Crystal; Symmetry; System; Method; Remark; Result
tetragonal Ca2TiZrO6; P4/mmm, tetragonal; under an applied pressure of 8 GPa; DFT (LDA); -; computed smallest direct gap 2.524 eV
trigonal CrMoN2; P3m1, trigonal; -; MACE-MPA-0 (machine-learned potential); -; "shear modulus (Hill average) 171.3 GPa; Young's modulus (Hill average) 444.4 GPa; elastic constant C11 564.8 GPa; elastic constant C12 238.4 GPa; elastic constant C13 240.7 GPa; elastic constant C33 745.3 GPa"
hcp platinum; -; under biaxial strain of +4.5% in the (0001) plane; MACE-MPA-0 (machine-learned potential); -; "energy relative to the unstrained cell 51.51 meV/atom; mean in-plane stress, positive in tension 9.818 GPa"
tetragonal BaSrHf2O6; P4/mmm, tetragonal; under uniaxial strain of +1.6% in the [100] direction; HSE06@PBE; -; computed smallest direct gap 5.665 eV
orthorhombic HfZrTi2Se8; C222, orthorhombic; -; DFT-PBE; doubtful: it includes the strain energy of another functional's geometry; formation energy -1.0 eV/atom
trigonal Ga3PSb2; P3m1, trigonal; under uniaxial strain of +1% in the [11-20] direction; DFT-PBEsol; -; "density of states within about 0.2 eV of the Fermi level 0.048 states/eV per atom; energy relative to the unstrained cell 0.596 meV/atom; uniaxial stress, positive in tension 0.829 GPa"
trigonal SnSi7C8; P3m1, trigonal; under biaxial strain of +1.2% in the (0001) plane; DFT-PBE; -; computed smallest direct gap 2.569 eV
monoclinic VPt3Te8; P2/m, monoclinic; -; PBE+D3(BJ); -; formation energy -0.3 eV/atom
monoclinic Mn3Fe4Co; C2/m, monoclinic; under uniaxial strain of +2% in the [100] direction; DFT-PBEsol; doubtful; volume 11 Å³/atom
vacancy-ordered double perovskite rubidium hexachlorotellurate; -; under biaxial strain of -3.6% in the (001) plane; DFT (LDA); -; mean electron effective mass 0.42 m_e
orthorhombic ScB7N8; Amm2, orthorhombic; -; PBE+D3(BJ); -; "density 2.518 g/cm³; mean distance to the nearest neighbour 1.479 Å; lattice constant a 2.572 Å; lattice constant b 12.75 Å; lattice constant c 9.363 Å; mean distance from the Sc site to its 3 nearest neighbours 1.874 Å"
anti-Th3P4-type La4Sb3; -; under uniaxial strain of -2.4% in the [111] direction; DFT-PBE; -; "density of states within about 0.4 eV of the Fermi level 0.947 states/eV per atom; energy relative to the unstrained cell 3.578 meV/atom; uniaxial stress, positive in tension -1.467 GPa"
trigonal Re4S3Se3Te2; P3m1, trigonal; -; DFT (LDA); doubtful: it includes the strain energy of another functional's geometry; formation energy -0.1 eV/atom
monoclinic In2Ga8As5Sb5; Cm, monoclinic; -; PET-OMat-S (machine-learned potential); -; bulk modulus 48 GPa
rhombohedral KH3F4; R-3c, rhombohedral; under uniaxial strain of +4.5% in the [1-100] direction; PBE+D4; doubtful; hole mass (harmonic mean over directions) 7.468 m_e
rhombohedral Cd2SnGeO6; R3, rhombohedral; (0001)-plane biaxial strain: +2.4%, cell clamped out of plane; DFT-PBE; -; mean in-plane stress, positive in tension 8.031 GPa